{"compound": "tantalum nitride", "space_group": "#187", "system": "Cl trapped at a vacancy of N, Cl adjacent to 6 Ta and 8 N", "method": "r2SCAN", "nearest Cl–Ta separation [angstrom]": 2.34, "nearest Cl–N separation [angstrom]": 2.91, "off-center displacement of Cl from the vacancy at the nearest ideal N site [angstrom]": 0.00}